Computed values

gaseous CuCl(PMe3), name: chloro(trimethylphosphine)copper
functional: ωB97M-V//ωB97X-D3(BJ)
energy change on structural relaxation of the cation after vertical ionization: -0.35 eV

wurtzite-structure GaN containing 16.7 at.% calcium and 16.7 at.% silicon relative to total cations, 0 GPa, one Ga32Ca8Si8N48 quasirandom supercell, lowest of the unconstrained ferroelectric switching paths found, 48 formula units
functional: r2SCAN+rVV10
remark: not checked against measurements
barrier height for polarization switching: 87.4 meV per formula unit

the reaction Ti(N(CH3)2)2Cl2* + AlI3* → Ti(N(CH3)2)2Cl* + AlClI3* on Al-terminated Al3Ti(110)
functional: r2SCAN+rVV10//rev-vdW-DF2
remark: this method puts whole depositions too far uphill; a bond is so stretched that an adsorbate may be little more than its pieces
ΔE of reaction with adsorbates at infinite separation: 0.88 eV

neutral Zn atom interacting with a neutral La atom in vacuum, vs. Ecm, classical scattering on the repulsive part of V(r), lowest state found
functional: scalar-relativistic CCSD(T)
remark: not checked against measurements; less sure, as one determinant describes the pair poorly
σMT(E = 100 eV): 4.64 Å²
σMT(E = 300 eV): 2.88 Å²
σMT(E = 1000 eV): 1.63 Å²
σMT(E = 3000 eV): 0.864 Å²

amorphous In2O3 (a-In2O3), In atom (bonded to 5 O; 3.85 Å from the defect) at an O vacancy holding two H (charge +2; as one H on metal and a hydroxyl; the missing O was bonded to 4 In; nearest metals In at 2.0 Å, In at 2.3 Å, In at 2.4 Å, In at 3.0 Å and In at 3.7 Å)
functional: r2SCAN
remark: not checked against measurements; a learned potential made the glass; without the cell's charged background, about 0.2 eV higher per unit of positive charge; with the core hole its sign may differ
In 1s XPS binding energy shift (initial-state approximation) referenced to the mean of all In sites in the defect-free film: -0.21 eV
initial-state In 1s core-level binding energy shift relative to the same atom in the defect-free structure: -0.02 eV

Ga-Zn-O in the amorphous phase (Ga:Zn at. ratio 2:1), O atom (neighbours Zn at 1.95 Å (which has 4 O), Zn at 2.03 Å (4 O), Zn at 2.04 Å (3 O), Zn at 2.19 Å (5 O); 2.46 Å from the defect) with the most spin in its sphere at interstitial H (charge 0; as H on metal; nearest metals Zn at 1.7 Å, Zn at 1.8 Å, Zn at 2.1 Å, Ga at 3.3 Å and Ga at 3.5 Å)
functional: r2SCAN
remark: a learned potential made the glass; this form is never the stable one in HSE06
spin-up minus spin-down s-electron count in the atomic PAW sphere: 0.004 electrons
p component of the local spin magnetization in the PAW sphere: 0.229 electrons

Ru(0001) surface reaction step Zn(C2H5)(s) + RuOF4(s) → Zn(C2H5)F(s) + RuOF3(s), with (s) denoting an adsorbed surface species
functional: optB88-vdW//rev-vdW-DF2
remark: the same calculation in rev-vdW-DF2 missed its lab check; a lower minimum lies just before the saddle
ETS − EIS, with the reactants adsorbed separately as the initial state: 0.11 eV

a-C:H network whose H atomic fraction is 36% (represented by C96H54), one He atom, at one supercell's bottleneck, with a closest He–H contact of 1.84 Å and its centre 1.75 Å from the nearest atom of the empty host
functional: r2SCAN+rVV10
remark: not checked against measurements; the glass is a bond-switching model
gas permeation barrier, taken as the maximum insertion energy along the easiest path through the glass with respect to the free gas: 0.24 eV
migration energy Em (deepest site to the peak of the lowest-barrier path across the glass): 0.28 eV
ZPE correction to the activation energy of permeation: 0.04 eV

the reaction Rh(acac)(cod)* → Rh(acac)* + cod* on Rh(111) precovered with 3.8 NH per nm², 1.57 nm² cell, acac: acetylacetonate, cod: 1,5-cyclooctadiene
functional: rev-vdW-DF2
remark: this method missed its lab check on clean surfaces' barriers; the clean surface's value is doubtful; DFT didn't follow the whole path
change in transition-state energy from the clean surface, with both energies relative to the gas: 1.33 eV

the gas-phase dissociation SnCl3(NHMe)⁻ → SnCl3⁻ + NHMe
functional: ωB97M-V//ωB97X-D3(BJ)
remark: not checked against measurements
dissociation energy (T = 0 K): 0.66 eV

surface-bound CN on the mixed Ni/Si-terminated (111) plane of NiSi, slab area 1.16 × 10⁻¹⁴ cm² per cell
functional: r2SCAN+rVV10//rev-vdW-DF2
remark: not checked against measurements; the surface itself rearranges; at best metastable in rev-vdW-DF2
average formation energy per adsorbate at a coverage of 13.8 nm⁻², relative to gas-phase CH4, NH3 and H2: 3.55 eV

Pca2₁ HfO2 with 6.25% Al on cation sites, compensated by vacancies on 1.56% of O sites, biaxially strained (-2%) (111) film, single Hf30Al2O63 SQS, coherent polarization reversal through the tetragonal structure
functional: r2SCAN+rVV10
remark: this method missed its lab check; the polar phase is strongly distorted; the tetragonal structure is distorted; real films switch at far lower fields
forward intrinsic coercive field (maximum-slope estimate from the switching path): 20.7 MV/cm
ideal coercive field from the steepest point of the switching energy profile, backward: 7.6 MV/cm